Computed values

HISS gives an Al₂Ru₅Ta₂Ti(101) slab (P4/mmm, tetragonal) (film 12.1 angstroms in thickness) a WF of 3.9 eV. HSE06+D3(BJ) gives As on the Te site (next to 3 Ti) in PtTiTe₄ (P3̄m1, trigonal) (1 in every 16 substituted) (remark: doubtful) a DOS within ~0.4 eV of EF of 0.217 states/eV per atom. PET-MAD-S 1.6 (machine-learned potential) predicts that AlY₃Se₂ (Immm, orthorhombic) has a bulk elastic modulus of 64 GPa. HSE06 predicts that As on the Si site (6-fold site) in Cu₄Yb₃Si₄ (C2/m, monoclinic) (1 in every 12 substituted) has a DOS within ~0.4 eV of EF of 0.502 states/eV per atom.